Calculated properties

Within PBEsol on rescaled r²SCAN geometries, I trapped at a vacancy of Al in TiAl3 (I4/mmm) (the lowest of the inequivalent Al sites, I next to 4 Ti and 8 Al, including the vacancy's formation, I taken from I2 gas, removed Al referred to the pure element) (remark: not checked against measurements) is found to have a solution energy (without zero-point energy) of 1.61 eV and a solution energy (with zero-point energy from r2SCAN) of 1.63 eV.
Within ωB97M-V/C-PCM//B3LYP-D4, the cleavage of the Si–Si bond in the Si cluster model SiH₂(SiH₃)-SiH₃ by HF in water (microsolvated by 2 extra waters, 1 mol/L etchant, associative route) (remark: this method missed its lab check; the change with temperature is unreliable) is found to have a log10 of the Eyring rate per bond in s⁻¹ (80 °C, 1 mol/L of etchant) of -9.7.
aqueous HO₂⁻ oxidizing the Si-Si bond of the SiGe model cluster SiF₃-Si(SiH₃)₂GeH₃ (stepwise oxidation mechanism, 3 additional explicit waters, etchant concentration 1 mol/L) was studied in ωB97M-V/SMD//B3LYP-D4 (remark: this method missed its lab check), where its Gibbs energy barrier at 25 °C (largest rise from the reactants or any minimum reached first) equals 37.4 kJ/mol and its log10 of the Eyring rate per bond in s⁻¹ (25 °C, 1 mol/L of etchant) equals 6.2.
The Si–H complex (Si_N–Hᵢ) in β-Si₃N₄ (at the N site with 3 Si neighbors (average distance 1.74 Å), spin moment 0 μB in the 0 charge state and 1 μB in the -1 charge state) was studied in r2SCAN (remark: one charge is never the lowest (negative U); one vibration describes it poorly; such barriers missed their lab check, and real ones can be far lower), where its classical capture barrier from the configuration-coordinate curves (electron capture at charge 0) equals 0.12 eV.
An O atom (neighbours Ga at 1.98 Å (which has 5 O), Zn at 2.02 Å (6 O), In at 2.22 Å (5 O), In at 2.30 Å (6 O)) in non-crystalline In–Ga–Zn oxide with [In]:[Ga]:[Zn] = 2:1:3 (defect-free, melt-quenched sample 3, broadened by 1 eV, energy scale aligned to the experimental peak of ZnO) was studied in r²SCAN with half a core hole (remark: not checked against measurements; a learned potential made the glass), where its peak cross-section of the O K-edge absorption (1st of 4 peaks) equals 0.78 Mb, its peak cross-section of the O K-edge absorption (2nd of 4 peaks) equals 1.07 Mb, its peak cross-section of the O K-edge absorption (3rd of 4 peaks) equals 0.86 Mb and its peak cross-section of the O K-edge absorption (4th of 4 peaks) equals 0.65 Mb.
Within r²SCAN molecular dynamics, the recoil ejection of Cl from the surface of rearranged form of bare monoclinic HfO2(001), then modified (added HCl: 0.9 per nm²) (kick along the outward normal to the Cl atom, which has 2 Cl-Hf bonds to the surface and lies 0.86 Å below the highest atom, 1.06 nm² cell at 0 K, one trajectory after a recoil of 6.909 eV) (remark: the fragment may still share charge with the slab where its flight was stopped) is found to have a force pulling the Cl back (at 8.71 fs) of 1.48 eV/Å, a force pulling the Cl back (at 17.71 fs) of 1.91 eV/Å, a force pulling the Cl back (at 26.71 fs) of 1.87 eV/Å, a force pulling the Cl back (at 37.21 fs) of 1.71 eV/Å, a force pulling the Cl back (at 49.21 fs) of 1.38 eV/Å and a force pulling the Cl back (at 62.71 fs) of 1.10 eV/Å.
the reaction cyclo[CH(SiH2)CHCHCHCH]* → cyclo[CH(SiH)CHCHCHCH]* + H* on Mo/Si-terminated tetragonal MoSi2(110) was studied in rev-vdW-DF2 (remark: not checked against measurements), where its reaction energy (each species adsorbed separately) equals 0.14 eV.
Within r2SCAN, B on Ga's site at the As core of the Lomer edge dislocation in GaAs (F-43m) (Burgers vector 1/2⟨110⟩, line along ⟨110⟩, glide plane (001), core structure: 5/7 ring, one defect per 16.0 Å of line) (remark: the crystal between the cell's cores is strongly sheared) is found to have a distance from B to its nearest atom (at the core, charge 0) of 2.09 Å, a Löwdin charge of B (at the core, charge 0) of -0.42 e, a distance of its best site from the core's centre (charge 0) of 5.6 Å and an excess Voronoi volume of its best site in the clean core (charge 0) of -8.6 %.
Within rev-vdW-DF2//r²SCAN+rVV10, the reaction NH2* + H2O2 → OOH* + NH3 (surface group's replacement) on GaN (101̄0) facet with one Ga–NH₂ bond per top Ga and one N–H bond per top N (simulation cell of area 0.99 nm²) (remark: not checked against measurements) is found to have an adsorption energy before reaction (negative if bound) of -0.82 eV, a reaction energy (from the separated reactants to the separated products) of -0.52 eV, a reaction energy (from the separated reactants to the separated products, at the best site found) of -0.78 eV and a reaction energy (from the separated reactants to the adsorbed products, before desorption) of -0.01 eV.
a •C≡Si_3 centre near the polar-face 4H-SiC/SiO₂ interface (0.8 Å into the 4H-SiC from interface 2, the C face, (000-1), of 4H-SiC against SiO2, total charge -1, reaction: C-H + H in a bond of the channel → bare C + H2) was studied in HSE06 (remark: one path at one site in one model; the bonds that change differ from those named; only one step of a longer route, starting from an intermediate; this method missed its lab check), where its reaction energy (final less initial state) equals 1.47 eV.
Within RPBE//rev-vdW-DF2, the reaction Ru(C2H5)Cp(CO)2* → RuCp(CO)2* + C2H5* on Ru(10-15) precovered with 8.9 NH per nm² (A = 1.69 nm²) is found to have an energy of the transition state relative to the gas-phase reactant of 3.12 eV.
An O atom (bonded to 3 Zn; 3.95 Å from the defect) at interstitial H (charge +1; as a hydroxyl; nearest metals Zn at 2.6 Å, Zn at 2.6 Å, Zn at 2.7 Å, Zn at 3.1 Å and Ga at 3.4 Å) in gallium zinc oxide (amorphous, 1 Ga per 5 Zn) was studied in LAK on r²SCAN geometries (remark: such values missed their lab check; a learned potential made the glass; includes a lasting rearrangement of the glass), where its quadrupole coupling C_Q of ¹⁷O equals 4.47 MHz.